Simulation summary

bilayer of H-MoSTe (S-Mo-Te from the bottom) on H-MoSTe (Te-Mo-S from the bottom) with its upper layer shifted 5/6 of the cell's long diagonal from AbA AcA stacking, sites lettered from the bottom, anions in capitals, AbA BaB is at 1/3; r²SCAN+rVV10 (remark: not checked against measurements); energy difference ΔE with respect to the AbA BaB stacking order 46.36 meV per unit cell; perpendicular distance between facing atomic planes of neighbouring layers 3.369 angstrom